Computed values

We ran PBE0 on N on O's site next to interstitial Li in monoclinic HfO2 (space group P21/c) (remark: N_O–Li_i(+5) may not be converged) and found that its binding energy (positive if they attract) (N_O(+4) + Li_i(+1) → N_O–Li_i(+5)) is -0.36 eV.

We ran HSE06 on B substituting for Ga complexed with Mg substituting for Ga in wurtzite GaN (space group P63mc) and found that its binding energy (positive if they attract) (Fermi level at the valence band's top) is 0.52 eV, its binding energy (positive if they attract) (Fermi level at mid-gap) is 0.11 eV, its binding energy (positive if they attract) (Fermi level at the conduction band's bottom) is 0.11 eV and its binding energy (positive if they attract) (between neutral defects) is 0.57 eV.